Formula & Space group & experiment & Theory & Result \\
\hline
orthorhombic MgTeO4 & Cmcm, orthorhombic & - & r2SCAN & density 4.52 g/cm^3; formation energy with respect to competing phases 172 meV atom⁻¹; cohesive energy per atom 4.16 eV per atom \\
monoclinic SrSnO2 & P21/m, monoclinic & - & rev-vdW-DF2 & density 5.29 g/cm^3; formation energy with respect to competing phases 79 meV atom⁻¹ \\
orthorhombic BaPt2Ga5 & Immm, orthorhombic & - & r2SCAN & density 9.13 g/cm^3; formation energy with respect to competing phases 3 meV atom⁻¹; cohesive energy per atom 4.14 eV per atom; electronic density of states at the Fermi level N(EF) 0.27 per eV per atom \\
hexagonal InGaTeSe & P-6m2, hexagonal & - & r2SCAN & density 5.18 g/cm^3; formation energy with respect to competing phases 25 meV atom⁻¹; cohesive energy per atom 3.07 eV per atom \\
orthorhombic HgGaSbTe & Pmn21, orthorhombic & - & r2SCAN+rVV10 & density 6.91 g/cm^3; formation energy with respect to competing phases 15 meV atom⁻¹; cohesive energy per atom 2.46 eV per atom \\
tetragonal YTiP & P4/nmm, tetragonal & - & r2SCAN+rVV10 & density 4.95 g/cm^3; formation energy with respect to competing phases 7 meV atom⁻¹; cohesive energy per atom 5.52 eV per atom; electronic density of states at the Fermi level N(EF) 0.53 per eV per atom \\
orthorhombic Sr2CeO4 & Pbam, orthorhombic & - & r2SCAN & density 5.51 g/cm^3; formation energy with respect to competing phases -36 meV atom⁻¹; cohesive energy per atom 6.04 eV per atom \\
monoclinic CuGe2P3 & Cc, monoclinic & CuGe2P3 (phase not stated): density 4.318 g/cm³ & r2SCAN & density 4.37 g/cm^3; formation energy with respect to competing phases -37 meV atom⁻¹; cohesive energy per atom 3.78 eV per atom \\
BaGaF5 & P212121 & - & r2SCAN & density 5.14 g/cm^3; formation energy with respect to competing phases -77 meV atom⁻¹; cohesive energy per atom 4.85 eV per atom \\
tetragonal Rb3Hg2Cl2F5 & I4/mmm, tetragonal & - & r2SCAN & density 5.19 g/cm^3; formation energy with respect to competing phases 1 meV atom⁻¹; cohesive energy per atom 2.95 eV per atom \\
monoclinic Ba2GeAs2 & P21/c, monoclinic & - & r2SCAN & density 4.95 g/cm^3; formation energy with respect to competing phases 145 meV atom⁻¹; cohesive energy per atom 3.68 eV per atom \\
monoclinic CaAgZn & C2/m, monoclinic & - & r2SCAN & density 5.41 g/cm^3; formation energy with respect to competing phases 3 meV atom⁻¹; cohesive energy per atom 2.44 eV per atom; electronic density of states at the Fermi level N(EF) 0.54 per eV per atom \\
CuCd2AlSe4 & I-42m & - & r2SCAN+rVV10 & density 5.31 g/cm^3; formation energy with respect to competing phases 13 meV atom⁻¹; cohesive energy per atom 3.38 eV per atom \\
pyrochlore Pr2Sn2O7 & - & - & r2SCAN+rVV10 & density 6.96 g/cm^3; formation energy with respect to competing phases -127 meV atom⁻¹ \\
orthorhombic BaMg2O3 & Immm, orthorhombic & - & r2SCAN & density 4.90 g/cm^3; formation energy with respect to competing phases 46 meV atom⁻¹; cohesive energy per atom 5.19 eV per atom \\
orthorhombic ScPt2Si & Cmcm, orthorhombic & - & r2SCAN+rVV10 & density 12.21 g/cm^3; formation energy with respect to competing phases -5 meV atom⁻¹; cohesive energy per atom 6.50 eV per atom; electronic density of states at the Fermi level N(EF) 0.24 per eV per atom \\